DFT results

[MACE-MPA-0 (machine-learned potential)] PdNi6 [R-3m]: bulk modulus K = 206 GPa